HSE06 run on monoclinic Cd3Zn3Se5Te in Cm, no. 8 finished: a = 14.10 angstrom, length of lattice vector b = 4.236 angstrom, unit-cell parameter c = 11.98 angstrom, crystallographic density Dx = 5.424 g/cm³, mean nearest-neighbour distance = 2.528 angstrom, angle between the a and c axes of the conventional cell = 115.4 °
r2SCAN run on monoclinic ScNb2O6 in P2_1/c, no. 14 finished: a = 7.874 angstrom, length of lattice vector b = 4.772 angstrom, unit-cell parameter c = 5.692 angstrom, crystallographic density Dx = 5.086 g/cm³, mean nearest-neighbour distance = 1.985 angstrom, angle between the a and c axes of the conventional cell = 93.93 °
rVV10 run on rhombohedral GaS in R-3m, no. 166, Cr_S center, 25% Cr finished: a = 3.613 angstrom, unit-cell parameter c = 22.01 angstrom, mean distance between the dopant and its 3 nearest neighbours = 2.207 angstrom, relative change in mean atomic volume = -7.672 %
r2SCAN run on tetragonal Y5Au4Al in P4/mmm, no. 123 finished: a = 3.593 angstrom, unit-cell parameter c = 17.95 angstrom, crystallographic density Dx = 9.023 g/cm³, mean nearest-neighbour distance = 3.094 angstrom, closest atom–atom distance = 3.070 angstrom